Simulation summary

Formula & Symmetry & System & Theory & Remark & Result \\
\hline
In$_2$Ga$_2$AlSb$_5$ & R3m, rhombohedral & +1.5% biaxial strain in the (0001) plane, other dimensions held & r2SCAN & - & strain energy per atom 5.107 meV atom⁻¹; mean biaxial stress (tension positive) 1.664 GPa \\
Ru9Pt & P-6m2 & -1.5% biaxial strain in the (10-10) plane & GFN1-xTB (tight binding) & - & strain energy per atom 7.622 meV atom⁻¹; mean biaxial stress (tension positive) -6.006 GPa \\
TiV$_2$RuO$_6$ & R3, rhombohedral & -0.5% biaxial strain in the (0001) plane & MACE-MPA-0 (machine-learned potential) & - & strain energy per atom 0.392 meV atom⁻¹; mean biaxial stress (tension positive) -1.180 GPa \\
Mo$_7$RuN$_8$ & P$\bar{3}$m1, trigonal & -1.5% biaxial strain in the (0001) plane & PET-OMAD-S (machine-learned potential) & - & strain energy per atom 8.165 meV atom⁻¹; mean biaxial stress (tension positive) -9.146 GPa \\
cubic BaSnO$_3$ & - & +0.5% uniaxial strain along [111] & rigid-ion Morse (force field) & - & strain energy per atom 0.263 meV atom⁻¹; axial stress under uniaxial loading (tensile positive) 1.201 GPa \\
Cr$_3$Ru$_3$P$_2$ & Pm, monoclinic & +2% biaxial strain in the (010) plane, other dimensions held & PBEsol & doubtful & strain energy per atom 18.16 meV atom⁻¹ \\
ordered In$_{0.75}$Ga$_{0.25}$Se & Pm, monoclinic & -1.2% uniaxial strain along [100] & PET-OMat-S+D3(BJ) (machine-learned potential) & - & strain energy per atom 0.723 meV atom⁻¹; axial stress under uniaxial loading (tensile positive) -0.693 GPa \\
Ag & Fm$\bar{3}$m, cubic & +3% uniaxial strain along [110] & r2SCAN & doubtful & strain energy per atom 0.153 meV atom⁻¹ \\
ordered Mo$_{0.5}$W$_{0.5}$S$_2$ & - & sheet, +3% biaxial strain in its plane & PBEsol & - & strain energy per atom 26.23 meV atom⁻¹; average in-plane stress σ$_{2D}$ (+ tensile, − compressive) 4.787 N/m \\
α-W & - & -1% biaxial strain in the (001) plane & PET-OMat-S (machine-learned potential) & - & strain energy per atom 5.498 meV atom⁻¹; mean biaxial stress (tension positive) -5.496 GPa \\
stannite Cu$_2$ZnGeSe$_4$ & I$\bar{4}$2m, tetragonal & +3% biaxial strain in the (001) plane & MACE-MPA-0 (machine-learned potential) & - & strain energy per atom 7.808 meV atom⁻¹; mean biaxial stress (tension positive) 1.783 GPa \\
WMoO6 & Imma & +3% biaxial strain in the (001) plane & r2SCAN & doubtful & strain energy per atom 33.33 meV atom⁻¹ \\
LiAgTa$_2$O$_6$ & R3, rhombohedral & -1.5% biaxial strain in the (0001) plane, other dimensions held & PBEsol & - & strain energy per atom 5.728 meV atom⁻¹; mean biaxial stress (tension positive) -5.083 GPa \\
ordered NiSi$_{0.25}$Ge$_{0.75}$ & Pm, monoclinic & +1% uniaxial strain along [100] & SevenNet-0 (machine-learned potential) & - & strain energy per atom 0.205 meV atom⁻¹; axial stress under uniaxial loading (tensile positive) 0.488 GPa \\
Pb$_3$CdS$_4$ & Pmmm, orthorhombic & +2% biaxial strain in the (001) plane & PBE & - & strain energy per atom 5.847 meV atom⁻¹; mean biaxial stress (tension positive) 1.894 GPa \\
CO2 & C2 & -4.5% biaxial strain in the (001) plane & PET-MAD-S 1.6+D3(BJ) (machine-learned potential) & - & strain energy per atom 35.87 meV atom⁻¹; mean biaxial stress (tension positive) -14.78 GPa \\
Sc$_2$TaNbO$_8$ & P2, monoclinic & +6.75% shear strain between [010] and [100] & PBE & - & strain energy per atom 10.35 meV atom⁻¹; shear stress component 4.136 GPa \\
Fe$_2$PtNi & Cmmm, orthorhombic & +1.5% biaxial strain in the (010) plane & MACE-MPA-0 (machine-learned potential) & - & strain energy per atom 3.748 meV atom⁻¹; mean biaxial stress (tension positive) 3.080 GPa \\
cubic SrTiO$_3$ & Pm$\bar{3}$m, cubic & -1.5% biaxial strain in the (001) plane & PBE & - & strain energy per atom 6.604 meV atom⁻¹; mean biaxial stress (tension positive) -5.676 GPa \\
SiC3 & P-4m2 & +4.5% biaxial strain in the (001) plane, other dimensions held & TPSS & - & strain energy per atom 58.87 meV atom⁻¹; mean biaxial stress (tension positive) 23.74 GPa \\
Fe$_5$Ni$_2$ & C2/m, monoclinic & +1.2% biaxial strain in the (001) plane & EAM (force field) & - & strain energy per atom 3.232 meV atom⁻¹; mean biaxial stress (tension positive) 3.706 GPa \\
ordered GaAs$_{0.8}$Sb$_{0.2}$ & Cm, monoclinic & +1.5% uniaxial strain along [010] & PBEsol & - & strain energy per atom 1.674 meV atom⁻¹; axial stress under uniaxial loading (tensile positive) 1.492 GPa \\
LuReNiAl & F$\bar{4}$3m, cubic & +2.4% biaxial strain in the (001) plane & PET-MAD-S 1.6 (machine-learned potential) & - & strain energy per atom 10.72 meV atom⁻¹; mean biaxial stress (tension positive) 4.557 GPa \\
Ga$_2$AlN$_3$ & P3m1, trigonal & +4.5% biaxial strain in the (0001) plane, other dimensions held & MACE-MPA-0+D3(BJ) (machine-learned potential) & - & strain energy per atom 57.13 meV atom⁻¹; mean biaxial stress (tension positive) 17.05 GPa \\